At the HSE06-D3(BJ)//r²SCAN+rVV10 level, the reaction Ta-O-H* + AlMe3 → Ta-O-AlMe2* + CH4 (next cycle's ligand exchange; following O-H* + TaCl5 → O-TaCl4* + HCl and then O-TaCl4* + H2O → O-TaCl3(OH)* + HCl and then O-TaCl3(OH)* + H2O → O-TaCl2(OH)2* + HCl and then O-TaCl2(OH)2* + H2O → O-TaCl(OH)3* + HCl and then O-TaCl(OH)3* + H2O → O-Ta(OH)4* + HCl; the grafted Ta is bonded to one O and one OH of the surface) on α-cristobalite SiO2(101) surface with 4.9 single silanol groups/nm² (simulation cell of area 1.63 nm²) shows a calculated electronic gap of the thin slab model with its surface states prior to the reaction step of 6.96 eV, an E_HOMO (slab, vs. vacuum, before reaction) of -8.42 eV, a slab LUMO energy relative to vacuum before the reaction step of -1.46 eV, a calculated transition-state bandgap of the thin slab with surface states included of 5.27 eV, a calculated band gap of the thin slab after the reaction step (surface states included, any gas-phase product removed) of 4.91 eV and a vacuum-referenced highest occupied level of the reacted slab once any volatile product has desorbed of -6.84 eV. At the HSE06-D3(BJ)//r²SCAN+rVV10 level, the etch step (*N)2SiF2 + H2O(g) + H2O(g) → (*N)SiF2(OH) + *NH + H2O(g) (H2O breaking the Si-N back bond, with a second H2O as the proton's relay; once the site has reacted with 1 HF; the site also has a dative bond to *NH2) on β-Si3N4(0001) surface with 6.0 NH2 groups and 6.0 NH groups per nm² (in-plane cell area of 1.50 nm²) shows a calculated thin-slab bandgap (before the etch step, surface states included) of 4.40 eV, a HOMO level of the slab before the etch step (E_vac = 0) of -5.19 eV and a lowest unoccupied level of the slab relative to the vacuum level before reaction of -0.79 eV. At the HSE06-D3(BJ)//r²SCAN+rVV10 level, the etch step *OH + *OH → *O + H2O(g) (H2O forming from OH and a neighbouring OH; once the site has reacted with 2 HF) on bare bixbyite In2O3(111) (1.78 nm² cell) shows a calculated transition-state bandgap of the thin slab with surface states of 2.35 eV, a calculated thin-slab band gap including surface states after the reaction step and removal of any gaseous product of 2.31 eV, a vacuum-referenced energy of the slab's highest occupied state after reaction and desorption of any volatile product of -7.44 eV and an E_LUMO of the reacted slab (E_vac = 0, any gas product removed) of -5.13 eV. According to HSE06-D3(BJ)//r²SCAN+rVV10, the reaction O-H* + MgCp2 → O-Mg(C5H5)* + CpH (first ligand exchange) on hydroxylated m-ZrO2(-111) with 4.5 bridging OH per nm² (simulation cell of area 1.33 nm²) has a calculated electronic gap of the thin slab model with its surface states prior to the reaction step of 5.54 eV, an E_HOMO (slab, vs. vacuum, before reaction) of -7.23 eV, a slab LUMO energy relative to vacuum before the reaction step of -1.68 eV and a calculated transition-state bandgap of the thin slab with surface states included of 3.82 eV. According to HSE06-D3(BJ)//r²SCAN+rVV10, the etch step *OH + *OH → *O + H2O(g) (H2O forming from OH and a neighbouring OH; once the site has reacted with 2 HBr) on bare (101) surface of anatase TiO2 (in-plane cell area of 1.16 nm²) (remark: the initial surface may have a lower form) has a calculated thin-slab bandgap (before the etch step, surface states included) of 2.82 eV, a HOMO level of the slab before the etch step (E_vac = 0) of -8.01 eV and a lowest unoccupied level of the slab relative to the vacuum level before reaction of -5.18 eV. At the HSE06-D3(BJ)//r²SCAN+rVV10 level, the etch step (*N)(*O)2SiF + HF(g) + HF(g) → (*N)(*O)SiF2 + *OH + HF(g) (HF breaking the Si-O back bond, with a second HF as the proton's relay) on amorphous Si2N2O with 1.7 NH2, 3.4 OH and 3.4 NH per nm² (at the Si that starts bonded to F at 1.59, O at 1.62, O at 1.62 and N at 1.70 Å, whose 1.62 Å bond breaks, 1.18 nm² cell) (remark: its edge-sharing tetrahedra may be unusually reactive; one patch of a glass that a learned potential made; one site of one small amorphous model; the surface is metastable, as it has a lower form) shows a calculated thin-slab band gap including surface states after the reaction step and removal of any gaseous product of 5.32 eV, a vacuum-referenced energy of the slab's highest occupied state after reaction and desorption of any volatile product of -6.70 eV and an E_LUMO of the reacted slab (E_vac = 0, any gas product removed) of -1.37 eV. At the HSE06-D3(BJ)//r²SCAN+rVV10 level, the reaction SiH(NMe2)3 → SiH(NMe2)2* + NMe2* (dissociative adsorption) on bare Si(100) surface, p(2×2) buckled-dimer reconstruction (simulation cell of area 1.18 nm²) (remark: its k-points omit Γ, so the gap may be too wide) shows a calculated electronic gap of the thin slab model with its surface states prior to the reaction step of 0.80 eV, an E_HOMO (slab, vs. vacuum, before reaction) of -5.50 eV, a slab LUMO energy relative to vacuum before the reaction step of -4.70 eV and a calculated transition-state bandgap of the thin slab with surface states included of 0.63 eV. At the HSE06-D3(BJ)//r²SCAN+rVV10 level, the etch step (*Ge)Ge(OH)3 + H2O(g) → *GeH + Ge(OH)4(g) (H2O breaking the last Ge-Ge back bond; once the site has reacted with 2 H2O) on slab of Ge(110) whose top-layer atoms are each capped with one H (in-plane cell area of 1.36 nm²) (remark: its k-points omit Γ, so the gap may be too wide) shows a calculated thin-slab bandgap (before the etch step, surface states included) of 2.11 eV, a HOMO level of the slab before the etch step (E_vac = 0) of -5.07 eV and a lowest unoccupied level of the slab relative to the vacuum level before reaction of -2.96 eV. At the HSE06-D3(BJ)//r²SCAN+rVV10 level, the etch step *AlCl + Cl2(g) → *AlCl-Cl + Cl (on 1 Al), where Cl is shared with Al (Cl2 splitting its Cl-Cl bond; once the site has reacted with 1 Cl2) on uncovered AlN (10-10) crystal face (in-plane cell area of 0.93 nm²) (remark: its electronic state is in doubt; the product is barely a minimum) shows a calculated Eg of the thin slab with adsorbed products, surface states included of 1.12 eV. According to r²SCAN+rVV10, the reaction O-H* + Ti(OEt)4 → O-Ti(OEt)3* + EtOH (first ligand exchange) on hydroxylated α-Al2O3(0001), with 15.3 bridging OH per nm² (1.37 nm² cell) has a calculated electronic gap of the thin slab model with its surface states prior to the reaction step of 4.96 eV, a calculated transition-state bandgap of the thin slab with surface states included of 3.98 eV and a calculated band gap of the thin slab after the reaction step (surface states included, any gas-phase product removed) of 3.86 eV. According to HSE06-D3(BJ)//r²SCAN+rVV10, the reaction InMe3 → InMe2* + Me* (dissociative adsorption) on bare Cu2O(111) (simulation cell of area 1.24 nm²) (remark: the reference surface relaxed to a lower form; the surface rearranged as it relaxed) has a calculated electronic gap of the thin slab model with its surface states prior to the reaction step of 2.02 eV, an E_HOMO (slab, vs. vacuum, before reaction) of -5.67 eV, a slab LUMO energy relative to vacuum before the reaction step of -3.65 eV, a calculated transition-state bandgap of the thin slab with surface states included of 2.08 eV and a calculated thin-slab Eg including surface states in the adsorbed-product state of 1.95 eV. According to HSE06-D3(BJ)//r²SCAN+rVV10, the etch step (*Si)3CH + H2O(g) → (*Si)2CH2 + *Si(OH) (H2O breaking the C-Si back bond) on 4H-SiC(000-1) surface with each topmost C atom terminated by one H atom (in-plane cell area of 0.98 nm²) (remark: on the hexagonally stacked one of this polytype's two terraces) has a calculated thin-slab bandgap (before the etch step, surface states included) of 3.52 eV, a HOMO level of the slab before the etch step (E_vac = 0) of -4.45 eV and a lowest unoccupied level of the slab relative to the vacuum level before reaction of -0.93 eV. According to r²SCAN+rVV10, the reaction NH2* + H2O2 → OOH* + NH3 (surface group's replacement) on NH2/H-terminated GaN(10-10) (one NH2 per surface Ga, one H per surface N) (simulation cell of area 0.99 nm²) has a calculated electronic gap of the thin slab model with its surface states prior to the reaction step of 2.56 eV and a calculated band gap of the thin slab after the reaction step (surface states included, any gas-phase product removed) of 2.56 eV. According to r²SCAN+rVV10, the etch step *OH + *OH → *O + H2O(g) (H2O forming from OH and a neighbouring OH; once the site has reacted with 2 HBr) on rutile-structured SnO2 (110) surface without adsorbates (in-plane cell area of 1.29 nm²) (remark: sensitive to the slab's thickness) has a calculated transition-state bandgap of the thin slab with surface states of 0.93 eV and a calculated thin-slab band gap including surface states after the reaction step and removal of any gaseous product of 0.87 eV. At the HSE06-D3(BJ)//r²SCAN+rVV10 level, the etch step *YF2 + *O + HF(g) + HF(g) → *YF2-F + *O-H + HF(g) (HF splitting its H-F bond over YF2 and O, with a second HF as the proton's relay) on fluorinated bixbyite Y2O3(111) surface with 3.1 bridging F/nm² (in-plane cell area of 1.94 nm²) shows a calculated thin-slab bandgap (before the etch step, surface states included) of 5.15 eV, a HOMO level of the slab before the etch step (E_vac = 0) of -6.79 eV, a lowest unoccupied level of the slab relative to the vacuum level before reaction of -1.63 eV, a calculated thin-slab band gap including surface states after the reaction step and removal of any gaseous product of 5.17 eV, a vacuum-referenced energy of the slab's highest occupied state after reaction and desorption of any volatile product of -7.12 eV and an E_LUMO of the reacted slab (E_vac = 0, any gas product removed) of -1.95 eV. At the HSE06-D3(BJ)//r²SCAN+rVV10 level, the etch step (*Ge)(*Si)(*SiH)Ge(OH) + H2O(g) → (*Ge)(*Si)Ge(OH)2 + *SiH2 (H2O breaking the Ge-Si dimer bond) on hydrogen-passivated Si0.5Ge0.5(100)-2×1 surface with a single H bonded to every dimer atom (initial Ge coordination: O 1.81, Si 2.40, Si 2.48, Ge 2.45 Å, 2.48 Å bond broken, cell area 1.22 nm²) (remark: its k-points omit Γ, so the gap may be too wide; one random arrangement of the alloy) shows a calculated thin-slab bandgap (before the etch step, surface states included) of 2.04 eV, a HOMO level of the slab before the etch step (E_vac = 0) of -5.27 eV, a lowest unoccupied level of the slab relative to the vacuum level before reaction of -3.23 eV, a calculated transition-state bandgap of the thin slab with surface states of 2.05 eV and a calculated Eg of the thin slab with adsorbed products, surface states included of 2.12 eV. According to HSE06-D3(BJ)//r²SCAN+rVV10, the etch step *Zn + *OH + HF(g) + H2O(g) → *Zn-F + H2O(g) + H2O(g) (HF turning OH into H2O, with H2O as the proton's relay) on hydroxylated wurtzite ZnO(0001) with 5.6 bridging OH per nm² (in-plane cell area of 1.08 nm²) (remark: the polar slab has an unscreened field) has a calculated thin-slab bandgap (before the etch step, surface states included) of 2.83 eV, a HOMO level of the slab before the etch step (E_vac = 0) of -5.01 eV and a lowest unoccupied level of the slab relative to the vacuum level before reaction of -2.18 eV.